Computed values

At the HISS level, V4O2HF7 [P1] (remark: doubtful: the cell and its end members may not have kept one structure) shows a mixing energy relative to V2OF4 and V2OH4 in the C2/c structure of -41.51 meV/atom.